Simulation summary

formula	symmetry	system	theory	remark	E_vac − EF [eV]
LaPtAs	P-6m2	(11-20) surface, 10.8 Å film	hybrid DFT (HSE06)	-	3.7
Au2ZnGa2(0001) surface	P-3m1, no. 164	10.5 Å slab	TASK	doubtful: the k-mesh, or the interpolation on it, may be too coarse	4.5
TiTaAl4(010) surface	Cmcm, no. 63	18.2 Å slab	hybrid DFT (HSE06)	-	4.1
BaIn2Ga	Amm2	(010) surface, 12.6 Å film	HSEsol	-	3.4
SrYZn2Ga2	P-3m1	(11-20) surface, 6.7 Å film	HISS	-	4.0
beta-RbCO2(010) surface	-	5.6 Å slab	DFT (LDA)	-	3.9
YNi4Ga2Al(11-20) surface	R-3m, no. 166	6.0 Å slab	hybrid DFT (HSE06)	-	4.4
BaPtAl2(001) surface	Cmcm, no. 63	11.0 Å slab	r2SCAN+SOC	-	3.4
Ni2Sn3	-	thin (0001)-oriented layer, about 12 Å thick, with aluminum in place of the outermost tin	MGGAC	-	4.7
TaMo4S10	Cm, no. 8	2D form, 2 monolayers	rev-vdW-DF2	-	5.9
Sr2CaZn9(100) surface	C2/m, no. 12	9.0 Å slab	DFT (r2SCAN)	-	2.9
WRh2Co	-	thin (100)-oriented layer, approximately 8 Å in thickness, {0001}-oriented in the parent hexagonal frame, copper in place of the outermost cobalt	GAM	doubtful: a missing or small moment may come from starting with too little spin, or none	4.9
Ni4Au2Si7	C2/m	(001) surface, 7.5 Å film	DFT (LDA)	-	5.0
PtCu2Al2	P3m1	(11-20) surface, 8.1 Å film	DFT (r2SCAN)	-	4.8
NiAuIn2(11-20) surface	P-3m1, no. 164	4.2 Å slab	r2SCAN+SOC	-	4.3
VNbO4(001) surface	C2/m, no. 12	12.5 Å slab	GAM	-	4.2